Ag at the Σ13 (31-40)[0001] symmetric tilt grain boundary in hcp Ru, substituting on the most open Ru site, one solute atom per 0.83 nm² by r²SCAN (remark: this method missed its lab check) → segregation energy from a substitutional site in bulk Ru (negative if bound) -1.22 eV